Computed values

Within r2SCAN+rVV10, InSbSe (P3m1) is found to have an average volume per atom of 31.5 Å3/atom.
Si3P2 (C2/m) was studied in DFT (r2SCAN), where its electron density-of-states effective mass equals 0.45 m_e, its electron effective mass in the lightest direction equals 0.17 m_e, its heaviest principal electron mass equals 2.34 m_e, its CB to CB+1 separation ΔE at the CBM k-point equals 1.08 eV, its hole DOS mass equals 0.61 m_e and its hole effective mass in the lightest direction equals 0.20 m_e.
Within DFT (r2SCAN), NiSi (Pmmn) is found to have a density ρ of 6.37 g cm⁻³, a decomposition energy (negative if stable) of 61 meV atom⁻¹, an atomization energy per atom of 5.07 eV atom⁻¹ and a DOS(EF) of 0.25 per eV per atom. In experiments on NiSi (Pnma), the density is 5.927 g/cm³ (X-ray).
LiRaP (P63/mmc) was studied in DFT (r2SCAN), where its average volume per atom equals 27.6 Å3/atom.